Computed values

We ran DFT-HSE06 on Sn2PtLa2(010) surface (space group C2/m, monoclinic) (4.6 Å film) (remark: doubtful: it includes the strain energy of another functional's geometry) and found that its surface energy is 1.09 J/m². When IrAl7Pd8 (space group P1, triclinic) (far pair) is calculated with DFT-r2SCAN (remark: doubtful: the cell, or its vacuum, may be too small for this result), the interaction energy of the pair (negative for attraction) is -0.330 eV. When AlIn5(010) surface (space group Cmmm, orthorhombic) (13.2 Å film) is calculated with DFT-r2SCAN, the mean distance to the nearest neighbour is 3.070 Å, the distance between the film's outermost nuclei is 11.16 Å and the shortest distance between two atoms is 3.005 Å. When Ge incorporated on the Ga sublattice (Ge_Ga) in GaNi2O4 (space group I4_1/amd, tetragonal) (1 in 4) is calculated with r2SCAN+rVV10, the density of states within about 0.4 eV of the Fermi level is 0.363 states/eV per atom, the spin polarisation near the Fermi level is 88.05 %, the net spin moment of the cell is 13 μB and the largest spin moment on one atom is 1.444 μB. When Pt substituting for Fe in Co2FeSi (space group Fm-3m) (12.5% Pt) is calculated with DFT-HSE06, the density of states within about 0.4 eV of the Fermi level is 0.117 states/eV per atom, the spin polarisation near the Fermi level is 92.07 %, the net spin moment of the cell is 46 μB and the largest spin moment on one atom is 3.341 μB. We ran WC on the (0001) surface of Li2NiO2 (space group P-3m1) (9.9 Å film) and found that its electron affinity is 1.04 eV. When W incorporated on the Lu sublattice (W_Lu) (site 2 of 2) in X1-lutetium oxyorthosilicate (1 in 8) is calculated with DFT-PBEsol (remark: doubtful: two programs disagree under PBEsol), the largest spin moment on one atom is 1.564 μB. When germanium diselenide (space group P3_121, trigonal) is calculated with OFR2, the volume is 26.1 Å³ per atom. We ran DFT-r2SCAN on a (100) film of Y2GaSi2 (about 8 Å thick (on the ordered crystal's own axes)) and found that its density of states within about 0.2 eV of the Fermi level is 0.480 states/eV per atom. We ran DFT-r2SCAN on Mn2La2CGe2 (space group C2/m, monoclinic) and found that its lattice constant a is 11.23 Å, its lattice constant b is 4.104 Å and its lattice constant c is 7.297 Å. When AlAuTi(11-20) surface (space group P6_3/mmc, hexagonal) (8.8 Å film) is calculated with r2SCAN+D3(BJ)+SOC (remark: doubtful: it includes the strain energy of another functional's geometry), the surface energy is 2.11 J/m². When a neutral O interstitial in MgZnIn4O8 (space group R3m) (28-atom cell, from the pure elements) is calculated with SevenNet-0 (machine-learned potential), the formation energy is 1.56 eV. When Bi3Te2S (space group P-3m1) is calculated with SCAN0 (remark: doubtful), the calculated widest gap near the Fermi level is 0.314 eV and the calculated gap between filled and empty levels is 0.314 eV. We ran DFT-PBEsol on Bi2RbBr7(100) surface (space group P-1, triclinic) (14.7 Å film) and found that its calculated smallest direct gap is 2.396 eV. When neutral antisite Sc on the W sublattice (Sc_W) in Ru5WSc4 (space group P4/mmm, tetragonal) (40-atom cell) is calculated with PBEsol+DMFT, the largest lasting moment of a d shell in the paramagnet is 0.054 μB and the largest instantaneous moment of a d shell is 1.480 μB. When Pb5SnSeTe5 (space group Pm, monoclinic) is calculated with DFT-PBEsol, the volume is 32.2 Å³ per atom. When Be13AsTe12 (space group P1, triclinic) (far pair) is calculated with rVV10 (remark: doubtful), the interaction energy of the pair (negative for attraction) is 0.003 eV. We ran PBEsol+DMFT on Heusler Co2MnGe and found that its largest lasting moment of a d shell in the paramagnet is 3.403 μB and its largest instantaneous moment of a d shell is 3.583 μB. When Ga substituting for Zn (site 1 of 2) in MgHgZn2Te4 (space group I-4) (1 in 8) is calculated with r2SCAN+rVV10 (remark: doubtful), the net spin moment of the cell is 0.209 μB and the largest spin moment on one atom is 0.037 μB. When neutral antisite Pd on the Ir sublattice (Pd_Ir) in Zn5Pd2Ir (space group I4/mmm, tetragonal) (32-atom cell) is calculated with DFT-PBEsol, the density of states within about 0.4 eV of the Fermi level is 0.284 states/eV per atom. We ran rVV10 on V substituting for Hf (site 1 of 2) in Hf3SnS8 (space group P2/m) (1 in 6) and found that its net spin moment of the cell is 1 μB and its largest spin moment on one atom is 0.880 μB. When neutral antisite Al on the Ru sublattice (Al_Ru) (site 2 of 3) in Al4Ir3Ru3Ti2 (space group Imm2, orthorhombic) (24-atom cell, from the pure elements) is calculated with rev-vdW-DF2 (remark: doubtful: it includes the strain energy of another functional's geometry), the formation energy is 1.52 eV. We ran DFT-r2SCAN on Pt4Rb2SeS5 (space group Cm, monoclinic) (remark: doubtful: two programs disagree under PBEsol) and found that its hole mass (harmonic mean over directions) is 1.272 m_e. We ran GFN1-xTB (tight binding) on As incorporated on the Sn sublattice (As_Sn) (next to 1 Ge, 1 Si and 2 Sn) in SnGe2Si4 (space group P1, triclinic) (1 in 4) and found that its density of states within about 0.4 eV of the Fermi level is 0.230 states/eV per atom. We ran MS2 on AlCuSSe (space group Cc, monoclinic) and found that its calculated band gap is 1.74 eV. We ran vdW-DF on Co2RhSc3(101) surface (space group P4/mmm, tetragonal) (11.8 Å film) (remark: doubtful) and found that its density of states within about 0.2 eV of the Fermi level is 0.625 states/eV per atom. We ran r2SCAN+D3(BJ) on Pb incorporated on the In sublattice (Pb_In) in Bi2In2Te5 (space group P-3m1, trigonal) (1 in 8) and found that its lattice constant a is 4.349 Å, its lattice constant c is 18.06 Å, its mean distance from the doped site to its 3 nearest neighbours is 3.000 Å and its change in volume per atom is 1.236 %. We ran PBEsol+D3(BJ) on Be incorporated on the Mg sublattice (Be_Mg) in Hg2MgTe3 (space group Imm2, orthorhombic) (1 in 5) and found that its calculated gap between filled and empty levels is 0.133 eV. When Co5Mo(10-10) surface (space group P-62m, hexagonal) (7.5 Å film) is calculated with DFT-HSE06, the work function is 4.62 eV. When B2Al3N5 (space group Imm2, orthorhombic) is calculated with WC (remark: doubtful), the hole mass (harmonic mean over directions) is 0.809 m_e. When CuAgNi6 (space group P-1, triclinic) is calculated with PBEsol+DMFT, the calculated band gap is 0.00 eV. When Pd incorporated on the Ta sublattice (Pd_Ta) in orthorhombic lanthanum tantalate (25% Pd) is calculated with DFT (LDA), the net spin moment of the cell is 1 μB.